Computed values

MgThN₂ (R3̄m) by r²SCAN+rVV10 => density 8.05 g/cm³, energy above competing phases 144 meV/atom, cohesive energy 5.82 eV/atom
Nb₁₅O₃₇ (Fmmm) by DFT-r2SCAN => density 4.49 g/cm³, energy above competing phases 12 meV/atom, cohesive energy 6.75 eV/atom, states at Fermi level 0.07 per eV per atom
Ga2S3 (I41md) by DFT-r2SCAN => density 3.19 g/cm³, energy above competing phases 17 meV/atom, cohesive energy 3.68 eV/atom; vs measured: Ga2S3 (Cc): cohesive energy 3.92 eV per atom (heats of formation); Ga2S3 (monoclinic, wurtzite superstructure, Cc): density 3.77 g/cm³
rock-salt YSb by r²SCAN+rVV10 => density 5.92 g/cm³, energy above competing phases -293 meV/atom, cohesive energy 4.97 eV/atom, states at Fermi level 0.11 per eV per atom; vs measured: density 5.97 g/cm³ (298 K), cohesive energy 911 kJ/mol, or 4.72 eV per atom (heats of formation)
Na₂WO₄ (P1̄) by DFT-r2SCAN => density 4.48 g/cm³, energy above competing phases 32 meV/atom, cohesive energy 5.38 eV/atom
L12 NbRh₃, no spin by DFT-r2SCAN => density 11.54 g/cm³, cohesive energy 6.26 eV/atom, states at Fermi level 0.502 per eV per atom
Lu₂TaAlC₂ (P6₃/mmc) by DFT-r2SCAN => density 10.05 g/cm³, energy above competing phases 60 meV/atom, cohesive energy 6.52 eV/atom, states at Fermi level 0.36 per eV per atom
BaLa₂ZnSe₄S (I4/mcm) by r²SCAN+rVV10 => density 5.79 g/cm³, energy above competing phases 15 meV/atom, cohesive energy 4.97 eV/atom
Rh3Pt4As8P6 (P2/m) by DFT-r2SCAN => density 8.64 g/cm³, energy above competing phases 65 meV/atom, cohesive energy 4.51 eV/atom, states at Fermi level 0.13 per eV per atom
Y₂HfTa₂Ge₄ (P2₁/c) by DFT-r2SCAN => density 9.71 g/cm³, energy above competing phases 22 meV/atom, cohesive energy 5.86 eV/atom, states at Fermi level 0.51 per eV per atom
RaB₂O₄ (Pnnm) by r²SCAN+rVV10 => density 5.97 g/cm³, energy above competing phases -33 meV/atom, cohesive energy 6.57 eV/atom
NdPtSb (P6₃mc) by DFT-r2SCAN => density 10.46 g/cm³, energy above competing phases 38 meV/atom, states at Fermi level 0.25 per eV per atom